Simulation summary

The (100) facet of Zn<sub>2</sub>MgS<sub>2</sub>Se (space group Imm2, no. 44) (t<sub>film</sub> = 9.7 Å) was studied in DFT-HSE06, where its calculated band gap equals 3.37 eV. The (110) surface of FeRhCoGa (space group F-43m) (4.1 Å film) was studied in HISS, where its calculated band gap equals 0.00 eV.